Si vacancy with added 2 H near the interface of SiO2 on Si0.75Ge0.25(001) strained to Si, in the Si0.75Ge0.25, 0.9 Å away from interface 1 | HSE06 (remark: one site in one model; shallow levels aren't counted; includes a wider rearrangement of the stack) | charge state stable throughout the band gap of Si0.75Ge0.25 0.00 e